With RPBE on rescaled rev-vdW-DF2 geometries, we obtain for a layer of chemisorbed atomic oxygen on stepped Ru(10-15) (O coverage of 4.9 atoms/nm²) (remark: the same calculation in rev-vdW-DF2 missed its lab check on pure metals) a mean adsorption energy per O atom (O taken from gaseous H2O minus H2, negative if exothermic) of -0.21 eV.